Simulation summary

crystal & space group & case & functional & formation energy from the elements [eV atom⁻¹] \\
\hline
MgCuAgSnTe4 & P222 & 1 + 1 superlattice & PET-MAD-S 1.6 (machine-learned potential) & -0.39 \\